DFT results

La$_{2}$PtSi$_{3}$ in No. 69
functional: DFT (r2SCAN)
imaginary dielectric function ε$_{2}$ (interband only) at 3 eV: 14
imaginary dielectric function ε$_{2}$ (interband only) at 5 eV: 9.4

TaMn in Pm-3m
functional: DFT (r2SCAN)
imaginary dielectric function ε$_{2}$ (interband only) at 3 eV: 30
imaginary dielectric function ε$_{2}$ (interband only) at 5 eV: 16

tetragonal samarium silver silicide (SmAg2Si2) in I4/mmm, No. 139
functional: DFT (r2SCAN)
imaginary dielectric function ε$_{2}$ (interband only) at 3 eV: 14
imaginary dielectric function ε$_{2}$ (interband only) at 5 eV: 9.4

LiPd$_{2}$Au$_{5}$ in No. 139
functional: DFT (r2SCAN)
imaginary dielectric function ε$_{2}$ (interband only) at 3 eV: 7.9
imaginary dielectric function ε$_{2}$ (interband only) at 5 eV: 5.1

HfZrZn in No. 107
functional: DFT (r2SCAN)
imaginary dielectric function ε$_{2}$ (interband only) at 3 eV: 17
imaginary dielectric function ε$_{2}$ (interband only) at 5 eV: 9.9

ScNi4B in P6/mmm
functional: DFT (r2SCAN)
imaginary dielectric function ε$_{2}$ (interband only) at 0.5 eV: 76
imaginary dielectric function ε$_{2}$ (interband only) at 0.75 eV: 70
imaginary dielectric function ε$_{2}$ (interband only) at 1 eV: 50
imaginary dielectric function ε$_{2}$ (interband only) at 1.25 eV: 34
imaginary dielectric function ε$_{2}$ (interband only) at 1.5 eV: 29
imaginary dielectric function ε$_{2}$ (interband only) at 2 eV: 24

CuAu$_{3}$Ga$_{2}$ in No. 59
functional: DFT (r2SCAN)
imaginary dielectric function ε$_{2}$ (interband only) at 3 eV: 12
imaginary dielectric function ε$_{2}$ (interband only) at 5 eV: 5.4

Sr$_{3}$Pd$_{3}$In in No. 63
functional: DFT (r2SCAN)
imaginary dielectric function ε$_{2}$ (interband only) at 0.5 eV: 71
imaginary dielectric function ε$_{2}$ (interband only) at 0.75 eV: 51
imaginary dielectric function ε$_{2}$ (interband only) at 1 eV: 28
imaginary dielectric function ε$_{2}$ (interband only) at 1.25 eV: 19
imaginary dielectric function ε$_{2}$ (interband only) at 1.5 eV: 14
imaginary dielectric function ε$_{2}$ (interband only) at 2 eV: 9.1

V$_{2}$GaN in No. 160
functional: DFT (r2SCAN)
imaginary dielectric function ε$_{2}$ (interband only) at 3 eV: 16
imaginary dielectric function ε$_{2}$ (interband only) at 5 eV: 16

Ca$_{2}$Ag$_{4}$Zn$_{3}$In in No. 115
functional: DFT (r2SCAN)
imaginary dielectric function ε$_{2}$ (interband only) at 3 eV: 2.9
imaginary dielectric function ε$_{2}$ (interband only) at 5 eV: 4.1

V$_{3}$Ru$_{4}$Ga in No. 47
functional: DFT (r2SCAN)
imaginary dielectric function ε$_{2}$ (interband only) at 0.5 eV: 38
imaginary dielectric function ε$_{2}$ (interband only) at 0.75 eV: 29
imaginary dielectric function ε$_{2}$ (interband only) at 1 eV: 28
imaginary dielectric function ε$_{2}$ (interband only) at 1.25 eV: 33
imaginary dielectric function ε$_{2}$ (interband only) at 1.5 eV: 39
imaginary dielectric function ε$_{2}$ (interband only) at 2 eV: 39

ScHfRh$_{2}$ in No. 225
functional: DFT (r2SCAN)
imaginary dielectric function ε$_{2}$ (interband only) at 0.5 eV: 60
imaginary dielectric function ε$_{2}$ (interband only) at 0.75 eV: 22
imaginary dielectric function ε$_{2}$ (interband only) at 1 eV: 9.9
imaginary dielectric function ε$_{2}$ (interband only) at 1.25 eV: 8.9
imaginary dielectric function ε$_{2}$ (interband only) at 1.5 eV: 11
imaginary dielectric function ε$_{2}$ (interband only) at 2 eV: 8.4